DFT results

Task: estimate the DFT-LDA result for CaCu2Al2 (space group P4/nmm) (remark: doubtful: it includes the strain energy of another functional's geometry).
Answer: enthalpy of formation -0.3 eV atom⁻¹

Task: estimate the HSE06 hybrid DFT result for the point defect V_Ag^0 in a sheet of AgBrCl (36-atom cell) (remark: doubtful: the run may have ended in a false, metastable or unconverged electronic or spin state).
Answer: work function Φ 7.0 eV

Task: estimate the MACE-MPA-0+D3(BJ) (machine-learned potential) result for the (001) surface plane of In2SnO5 (space group Cmcm) (10.5 Å film).
Answer: surface formation energy 1.2 J/m^2

Task: estimate the DFT-LDA result for the point defect Ge_Sn in PbSnS2 (space group R3m) (1 in 7) (remark: doubtful: it includes the strain energy of another functional's geometry).
Answer: energy of substitution 0.4 eV

Q: What does HSE06 hybrid DFT give for the (10-10) surface plane of Cu4Al (space group P-3m1) (9.1 Å film)?
A: The work function Φ is 4.4 eV.

Task: estimate the r²SCAN+D3(BJ)-ATM result for the (100) surface plane of Sc4Ga2O (space group I4/mmm) (6.3 Å film).
Answer: DOS within ~0.2 eV of E_F 1.012 states/eV per atom

Task: estimate the HSE06 hybrid DFT result for the (110) surface plane of B2 ScPt (13.8 Å film).
Answer: DOS within ~0.2 eV of E_F 0.499 states/eV per atom

Task: estimate the MACE-MPA-0 (machine-learned potential) result for MoRu2Ni2 (space group Fmm2).
Answer: mean atomic volume 13 Å³/atom

Q: What does MS-PBEl give for HfPtNiIn (space group F-43m) (remark: doubtful: it includes the strain energy of another functional's geometry)?
A: The enthalpy of formation is -0.7 eV atom⁻¹.

Q: What does DFT-LDA give for the (100) surface of ZrCoSi3 (space group Cmmm) (7.6 Å film)?
A: The calculated band gap is 0.0 eV.

Q: What does rev-vdW-DF2 give for the (110) surface plane of MgSc3Ir2 (space group P4/mmm) (8.8 Å film) (remark: doubtful: it includes the strain energy of another functional's geometry)?
A: The surface formation energy is 1.5 J/m^2.

Q: What does r2SCAN meta-GGA give for Ti4BiSb3 (space group R3)?
A: The DOS within ~0.4 eV of E_F is 0.583 states/eV per atom and the formation energy referenced to the P213 phases of TiBi and TiSb is 5.700 meV atom⁻¹.